First-principles data

PBEsol run on Sn2CGe (R3m) finished: average DOS within approximately ±0.4 eV of the Fermi level = 0.215 states/eV per atom